Simulation summary

[PBE0] Sr₂Ga₆O₁₁ (space group Pnnm, No. 58): calculated lowest direct bandgap = 5.29 eV, calculated E_g (with SOC) = 5.24 eV, density = 5.21 g cm⁻³, energy above the lowest-energy combination of other phases = 14 meV/atom